First-principles data

r²SCAN run on intermetallic Y4ZnGa3 (space group Pmm2) finished: plasma frequency = 2.96 eV, rms band velocity at the Fermi level = 3.48 ×10⁵ m/s, resistivity–mean free path product (ρλ) = 20.6 ×10⁻¹⁶ Ω m², ħω_p,min = 2.14 eV, largest principal value of ω_p = 3.51 eV, resistivity–mean free path product along the best axis = 14.7 ×10⁻¹⁶ Ω m²